Calculated properties

1. AuCuSn3 [P-1]: DFT-PBEsol (remark: without LO-TO splitting) maximum zone-center phonon frequency (no LO-TO splitting) 179 cm⁻¹